Calculated properties

Calculations on the F_N defect near the interface of Si3N4 with the polar faces of GaN (6.1 Å from the Si3N4/Ga-face GaN(0001) interface (interface 1), on the GaN side) with TASK (remark: one site in one model; shallow levels aren't counted) yield a charge state with minimum formation energy at the GaN VBM of 2 e and a stable charge state at the CBM of GaN of 0.00 e.

With TASK, we obtain for Ga vacancy near the interface of coherently strained Al0.25Ga0.75N on GaN(0001) (4.2 Å deep in GaN from interface 2, the N-polar (000-1) face of GaN in contact with Al0.25Ga0.75N, 4-fold N coordinated) (remark: one site in one model; shallow levels aren't counted; the defect moves or rebonds away from this site; includes a wider rearrangement of the stack) a charge state with minimum formation energy at the GaN VBM of 3 e and a stable charge state at the CBM of GaN of -3 e.

Calculations on a Ga vacancy near the GaN(0001)/HfO2 interface (6.1 Å into GaN from interface 1, Ga-polarity (0001) face of GaN touching HfO2, 4 bonds to N) with HISS (remark: one site in one model; shallow levels aren't counted; the defect moves or rebonds away from this site) yield a charge state with minimum formation energy at the GaN VBM of 3 e and a stable charge state at the CBM of GaN of -3 e.

Calculations on V_N + H near the Al2SiO5/GaN(0001) interface (0.8 Å from the Al2SiO5/N-face GaN(000-1) interface (interface 2), on the GaN side) with HISS (remark: one site in one model; shallow levels aren't counted; the passivant doesn't stay bonded at the defect; includes a wider rearrangement of the stack; its depth differs with its charge) yield a charge state with minimum formation energy at the GaN VBM of 4 e and a stable charge state at the CBM of GaN of 0.00 e.

With TASK, we obtain for interstitial O near the interface of SiO2 on the polar faces of GaN (3.0 Å into the GaN from interface 1, the Ga face, (0001), of GaN against SiO2, bonded to 4 Ga at charge +2, bonded to 3 Ga + 1 N at charge 0) (remark: one site in one model; shallow levels aren't counted; includes a wider rearrangement of the stack; the defect moves or rebonds away from this site) a charge state with minimum formation energy at the GaN VBM of 2 e and a stable charge state at the CBM of GaN of 0.00 e.

With TASK, we obtain for an N vacancy in the interfacial region of pseudomorphic Al0.5Ga0.5N on GaN(0001) (4.1 Å deep on the Al0.5Ga0.5N side of interface 2 with N-polar (000-1) GaN, 2 Al + 2 Ga neighbours) (remark: one site in one model; shallow levels aren't counted) a charge state with minimum formation energy at the GaN VBM of 1 e and a stable charge state at the CBM of GaN of -1 e.